Calculated properties

monoclinic In$_3$Ga$_3$S$_2$Te$_4$ in Cm by HSE06+D3(BJ) => calculated widest gap near the Fermi level 1.581 eV, calculated gap between filled and empty levels 1.581 eV